Calculated properties

product complex of the gas-phase reaction Si(CH3)2(N(CH3)2)2 + Si(OH)(NH2)3 → Si(CH3)2(N(CH3)2)(OSi(NH2)3) + HN(CH3)2, singlet; second reactant: a molecular model of a silanol on nitride; surface modeled: silicon nitride by ωB97X-D3(BJ) -> Si-N distance (bond that the reaction breaks) 4.08 Å, Si-N Mayer bond order (bond that the reaction breaks) 0.00, H-O distance (bond that the reaction breaks) 3.45 Å, H-O Mayer bond order (bond that the reaction breaks) 0.00, Si-O distance (bond that the reaction forms) 1.64 Å, Si-O Mayer bond order (bond that the reaction forms) 1.15
CH₃CH(ads) → CH₃C(ads) + H(ads) on the Ir(211) surface by RPBE//rev-vdW-DF2 -> activation barrier from the adsorbed reactant 0.37 eV
single adatom of W on the Ta(110) substrate capped with one pseudomorphic Ti layer by r2SCAN+rVV10 (remark: this method missed its lab check on metal adatoms; the program warned about an electronic state; the added element's arrangement is assumed) -> adsorption energy from the free atom (negative if bound) -5.411 eV
layered hexagonal (held flat) GaN with Lu on 33.3% of the cation sites, stress-free, one quasi-random Ga32Lu16N48 cell by DFT (r2SCAN) (remark: not checked against measurements) -> energy relative to the wurtzite phase 246.9 meV per formula unit
H at an interstitial site in amorphous In-W oxide (In:W = 14:1 at. ratio), 156-atom sample no. 1 by HSE06 + transition-state theory with r2SCAN prefactors (remark: a learned potential made the glass; the activation energy is too high, to judge by measurements) -> log10 of the defect's diffusivity in cm²/s (charge +1, at 100 °C) -19.1, log10 of the defect's diffusivity in cm²/s (charge +1, at 200 °C) -15.4, log10 of the defect's diffusivity in cm²/s (charge +1, at 300 °C) -13.1, log10 of the defect's diffusivity in cm²/s (charge +1, at 400 °C) -11.4
V_O defect in the interface region of a-SiO₂ on a-InGaZnO₄, 1.2 Å into the amorphous InGaZnO4 from interface 2 by TASK (remark: one site in one model; the glass itself may hold the carrier; an unsure charge correction; the same calculation in HSE06 missed its lab check) -> transition level above valence band of amorphous InGaZnO4 (0/-2) 2.05 eV
the reaction MoO2Cl2* → MoOCl2* + O* on Si-terminated tetragonal MoSi2(112) precovered with 7.3 O per nm², 1.24 nm² cell by optB88-vdW//rev-vdW-DF2 (remark: the same calculation in rev-vdW-DF2 missed its lab check on clean surfaces' barriers; the surface itself rearranges; an adsorbed state may be short-lived; it may split as it lands; the layer has a lower arrangement that the search missed; may include a further rebuilding of the surface; only an estimate, as no saddle converged) -> activation barrier from the adsorbed reactant 0.19 eV
Si (silicon), Se-vacancy complex (Se_Si–V_Si), charge -1, spin 1/2, about Cs symmetry, nucleus: Si with 3 Si at 2.36 to 2.43 Å, with the most spin, mean of 2 alike by hybrid DFT (HSE06) (remark: sensitive to the k-mesh; the isotropic part lacks core polarization) -> principal ²⁹Si hyperfine value (smallest in size) -471 MHz, principal ²⁹Si hyperfine value (middle in size) -476 MHz, principal ²⁹Si hyperfine value (largest in size) -536 MHz
reaction Ru(C2H5)Cp(CO)2* → Ru(CH3CH)Cp(CO)2* + H* on Ru(0001) precovered with 10.1 O per nm², 1.59 nm² cell by harmonic transition-state theory on optB88-vdW//rev-vdW-DF2 (remark: the same calculation in rev-vdW-DF2 missed its lab check on clean surfaces' barriers; the barrier may be too high, as the path starts above the reactants' lowest state; may be too fast, as any rise to the separated fragments isn't counted) -> log10 of the forward rate constant in s⁻¹ (200 °C) -0.5, log10 of the forward rate constant in s⁻¹ (300 °C) 1.8, log10 of the forward rate constant in s⁻¹ (400 °C) 3.3, log10 of the reaction probability per collision from the gas (300 °C, if the layer doesn't block it) -8.4
amorphous Al₂O₃ with 7.2×10¹⁴ OH/cm², reaction [CHO2]* + MoCl5 → Cl* + [CHO2]MoCl4* at a full inhibitor layer of HCOOH (bound by HCOOH + OH* → CHO2* + H2O; 4.5 per nm²), less one molecule per cell,, 1.11 nm² cell by r2SCAN+rVV10 (remark: not checked against measurements; one patch of a glass that a learned potential made; other bonds change too; the slab has a lower form) -> reaction energy (from the separated reactants to the adsorbed products) -0.35 eV
ferroelectric orthorhombic hafnium dioxide, Sc dopant on a Hf site by r2SCAN with HSE06 band edges + a polaron self-interaction correction (remark: a charge may not be stable; such peaks were too low in GaN; this method missed its lab check on levels) -> emission peak if radiative (electron capture at charge 0) 4.02 eV
cubic Mo (molybdenum) (Im3̄m), one phosphorus atom captured by a single vacancy, vacancies in equilibrium, under 1 bar of P2, if no compound forms by PBEsol on rescaled r2SCAN geometries (remark: not checked against measurements; beyond the dilute limit, so only a formal value) -> log10 of the solubility in P atoms per host atom (100 °C) 15.7, log10 of the solubility in P atoms per host atom (400 °C) 7.0, log10 of the solubility in P atoms per host atom (800 °C) 3.0
tetragonal (P42/nmc) Hf0.5Zr0.5O2 with Nd on 18.8% of the cation sites and compensating vacancies on 4.69% of the O sites, stress-free, one quasi-random Hf13Zr13Nd6O61 cell by r2SCAN+rVV10 (remark: the tetragonal cell is distorted, and is tetragonal only on average; nearer to cubic than to tetragonal) -> volume per cation site 34.65 Å³
As–Cd pair (neutral atoms, isolated), lowest electronic state found, classical scattering by the repulsive part of the potential, by centre-of-mass energy by scalar-relativistic ωB97M-V (remark: not checked against measurements) -> momentum-transfer cross section (at 100 eV) 4.54 Å², momentum-transfer cross section (at 300 eV) 2.94 Å², momentum-transfer cross section (at 1000 eV) 1.63 Å², momentum-transfer cross section (at 3000 eV) 0.852 Å²
TiO₂ in the rutile structure, (100) film at -1% biaxial strain, space group Pnnm, the ideal rutile cell's axes by PBEsol on r2SCAN+rVV10 geometries (remark: not checked against measurements) -> mean Born effective charge of Ti along a 6.34 e, mean Born effective charge of Ti along b 6.13 e, mean Born effective charge of Ti along c 7.65 e, mean Born effective charge of O along a -3.17 e, mean Born effective charge of O along b -3.06 e, mean Born effective charge of O along c -3.83 e
polar orthorhombic (Pca21) HfO2 with Al on 6.25% of the cation sites and compensating vacancies on 1.56% of the O sites, (111) film at 0% biaxial strain, one quasi-random Hf30Al2O63 cell by DFT (PBEsol) (remark: not checked against measurements) -> mean static permittivity (at fixed strain) 24.2, static permittivity normal to the film (at fixed strain) 26.0, mean optical permittivity 5.03, static permittivity along the long axis a (at fixed strain) 20.4, static permittivity along b (at fixed strain) 24.7, static permittivity along the polar axis c (at fixed strain) 27.6
gas-phase reaction GaMe2 → GaMe + Me by a collision-limit estimate on ωB97M-V//PBE0-D3(BJ) (remark: not checked against measurements) -> log10 of an upper bound on the high-pressure rate constant in s⁻¹ (200 °C) 1.6, log10 of an upper bound on the high-pressure rate constant in s⁻¹ (300 °C) 4.3, log10 of an upper bound on the high-pressure rate constant in s⁻¹ (400 °C) 6.1
SiH₂Cl₂ on clean NiAl(110), coverage 1.08 per nm², intact by r2SCAN+rVV10 (remark: this method missed its lab check; partly dissociated, with a bond stretched by over 18%) -> adsorption energy (negative if bound) -1.31 eV
surface reaction cyclo[C(O)CCHCH₂CCHCHCH₂](ads) → cyclo[C(O)CCHCHCCHCHCH₂](ads) + H(ads) on Rh(211) by harmonic transition-state theory on r2SCAN+rVV10//rev-vdW-DF2 (remark: the same calculation in rev-vdW-DF2 missed its lab check on barriers; the slab's lower magnetic state isn't used) -> log10 of the forward rate constant in s⁻¹ (200 °C) 8.3, log10 of the forward rate constant in s⁻¹ (300 °C) 9.1, log10 of the forward rate constant in s⁻¹ (400 °C) 9.6, log10 of the backward rate constant in s⁻¹ (300 °C, per site at unit coverages) 4.3
PSG with a 1:8 P:Si atomic ratio (modeled as Si₃₂P₄O₇₄), reaction P=O + H2O → P(OH)-OH of one molecule with one P=O bond, at one 1.45 Å bond picked for a low transition state, with the attacked P bonded to 4 O, and the double bond's O to 1 P by transition-state theory on r2SCAN+rVV10 (remark: not checked against measurements; the glass is a bond-switching model; may be several orders of magnitude too high; no tunnelling or back reaction) -> log10 of the rate constant in s⁻¹ (once the molecule is beside the bond, 25 °C) -7.3, log10 of the rate per bond in s⁻¹ (in equilibrium with the gas at 1 bar, 25 °C) -7.3
clean amorphous InGaZnO₄ surface, etch step COF2(g) → COF (on 1 Ga and 1 O) + F (on 2 Zn) (COF2 breaking its C-F bond), 1.16 nm² cell by rev-vdW-DF2//r2SCAN+rVV10 (remark: not checked against measurements; one patch of a glass that a learned potential made) -> reaction energy (from the separated reactants to the product) -1.51 eV
the gas-phase dissociation MoOFCl⁻ → MoFCl⁻ + O by ωB97M-V//ωB97X-D3(BJ) (remark: not checked against measurements) -> dissociation energy at 0 K 6.72 eV
gas-phase reaction AlMeCl2(PMe3) → AlMeCl2 + PMe3 by a collision-limit estimate on PBE0-D3(BJ) (remark: not checked against measurements) -> log10 of an upper bound on the high-pressure rate constant in s⁻¹ (200 °C) 3.1, log10 of an upper bound on the high-pressure rate constant in s⁻¹ (300 °C) 5.7, log10 of an upper bound on the high-pressure rate constant in s⁻¹ (400 °C) 7.6
the gas-phase ion-pair formation e⁻ + HfCl(NH2)3 → HfCl(NH2)2⁺ + NH2⁻ + e⁻ by PBE0-D3(BJ)//ωB97X-D3(BJ) (remark: not checked against measurements) -> thermochemical threshold energy at 0 K 10.37 eV
amorphous Ga-Zn oxide (Ga:Zn = 1:5), H atom (neighbours Zn at 1.58 Å (which has 2 O), Ga at 1.85 Å (4 O); nearest O at 2.48 and 2.56 Å) at an O vacancy holding one H (charge 0; as H on metal; the missing O was bonded to 1 Ga and 3 Zn; nearest metals Ga at 1.7 Å, Zn at 2.1 Å, Zn at 2.1 Å, Zn at 2.5 Å and Ga at 3.2 Å) by LAK on r2SCAN geometries (remark: a learned potential made the glass; this form is never the stable one in HSE06) -> net s spin on the atom (in its PAW sphere) 0.011 electrons
Cu2O(100) with 5.6 bridging OH per nm² (a model of copper's native oxide), reaction [C6H6N]* + Hf(NMe2)4 → NMe2* + [C6H6N]Hf(NMe2)3 (Hf(NMe2)4 = tetrakis(dimethylamido)hafnium) at a full inhibitor layer of aniline (bound by aniline + OH* → C6H6N* + H2O; 4.2 per nm²), 1.43 nm² cell, gas at 10 Pa by transition-state theory on HSE06-D3(BJ)//r2SCAN+rVV10 (remark: not checked against measurements; a surface atom is drawn up, over an unknown barrier; an inhibitor lifts off the surface, over an unknown barrier; from a constrained structure, not a true saddle; with estimated vibrations) -> Arrhenius activation energy of the reaction from the adsorbed state (250 °C) 4.48 eV, log10 of the rate constant of the reaction from the adsorbed state in s⁻¹ (250 °C) -33.2, log10 of the reaction probability per collision (250 °C) -46.2
α-quartz silicon dioxide, As-P pair (As_Si–P_Si), charge +1, spin 1/2, about C1 symmetry, nucleus: O with 1 P at 1.53 Å and 1 Si at 1.66 Å, 4.32 Å from the atom with the most spin by DD-PBE0 on HSE06 geometries (remark: this charge is never the stable one) -> isotropic ¹⁷O hyperfine coupling a -8.34 MHz, axial ¹⁷O hyperfine coupling b (A∥ = a + 2b) -3.06 MHz, quadrupole coupling eQVzz/h of ¹⁷O -7.31 MHz, net spin on the atom (in its Voronoi cell) 0.016 electrons
aqueous conversion of [Cu(C2F3O2)(H2O)5]⁺ (octahedral, doublet, ligand bound by 1 carboxyl O) to [Cu(C2F3O2)(H2O)4]⁺ (square pyramidal, doublet, ligand bound by 1 carboxyl O), balanced by liquid water; ligand, in any protonation state: trifluoroacetate by ωB97M-V/SMD//B3LYP-D4 with no outer waters (remark: not checked against measurements) -> standard Gibbs energy change at 25 °C 1.7 kJ/mol
bare Au(111) with adsorbed AlMe2Cl, coverage 0.86 per nm², intact by rev-vdW-DF2 (remark: the same calculation in r2SCAN+rVV10 missed its lab check; the real surface's reconstruction is left out; counts from the monomer, though the vapour can be largely dimers) -> adsorption energy (negative if bound) -0.84 eV
tetragonal Al₃Ru₂ (I4/mmm), complex of one Ru atom on an Al site and one Al vacancy by PBEsol + transition-state theory with r2SCAN vibrations (remark: the same calculation in r2SCAN missed its lab check on diffusion in compounds; its lowest form is Ru vacancy plus 2 × Ru on Al's site; a lower path may exist; uses lower magnetic states in which it wasn't relaxed) -> log10 of the defect's own diffusion coefficient in cm²/s at 300 °C (along c) -23.7
amorphous In-Ga-Zn oxide (In:Ga:Zn = 4:1:1), O atom (bonded to 3 In; to 3 In and 1 Ga without the defect; 2.80 Å from the defect) at an O vacancy (charge 0; the missing O was bonded to 1 In and 2 Ga; nearest metals Ga at 1.4 Å, In at 1.9 Å, Ga at 2.0 Å, In at 3.5 Å and In at 3.6 Å) by LAK on r2SCAN geometries (remark: such values missed their lab check; a learned potential made the glass) -> quadrupole coupling C_Q of ¹⁷O 2.79 MHz
H interstitial in amorphous In-Ga-Zn-O (In:Ga:Zn = 5:1:6), 162-atom sample no. 2 by HSE06 (relaxed in HSE06) + transition-state theory with r2SCAN prefactors (remark: a learned potential made the glass; the activation energy is too high, to judge by measurements) -> activation energy of the defect's diffusivity (charge +1, 100 to 400 °C) 0.87 eV, log10 of the diffusivity's Arrhenius prefactor in cm²/s (charge +1, 100 to 400 °C) -2.4